Computed values

bare GaN(10-10), O atom (in O4Ru; bonded to Ru) of reacted RuO4 (split into O3Ru (on Ga and N) and O (on Ga)), coverage 1.01 per nm² by PBEsol ΔSCF on r2SCAN+rVV10 geometries (remark: not checked against measurements; other products may be lower; less sure, as electrons probably drifted into a level that the hole pulls down) → O 1s core-level shift (CLS) from the line of O bound to Ru in gas-phase RuO₄ -3.96 eV
gas-phase protolysis Sc(acac)3 + HI → Sc(acac)2I + Hacac, Hacac: acetylacetone (enol), acac: acetylacetonate by r2SCAN-D4//ωB97X-D3(BJ) (remark: the same calculation in ωB97M-V missed its lab check on activation energies) → enthalpy of the singlet transition state for step 1 of 2 relative to the separated reactants at 298 K -33.7 kJ mol⁻¹